Cr3W6Mo2 [C2/m] | PBEsol | density of states within about 0.4 eV of the Fermi energy: 0.721 states/eV per atom
SnSi5CGe5 [P3m1] | rSCAN | density of states within about 0.4 eV of the Fermi energy: 0.101 states/eV per atom
K2TaAlO6 [P4/mmm], 33% unlike-species pairs, P4/mmm ordering | HSE06 (remark: doubtful) | density of states within about 0.4 eV of the Fermi energy: 0.407 states/eV per atom
MoW3Rh8 [Cm], Imm2 site ordering | BEEF-vdW | density of states within about 0.4 eV of the Fermi energy: 0.765 states/eV per atom
C12H36Br2P4Tc [I-42m] | r2SCAN+rVV10 | density of states within about 0.4 eV of the Fermi energy: 0.051 states/eV per atom | spin polarization ratio near the Fermi energy: -99.31 % | maximum local spin moment: 0.825 Bohr magnetons
W3GaC2 [P63/mmc] | OFR2 | density of states within about 0.4 eV of the Fermi energy: 0.591 states/eV per atom
Ni2AgPb [P4/mmm] | WC | density of states within about 0.4 eV of the Fermi energy: 0.610 states/eV per atom
Ag3Rh3Ir6Al4 [Cm], 6 GPa | r²SCAN | density of states within about 0.4 eV of the Fermi energy: 0.788 states/eV per atom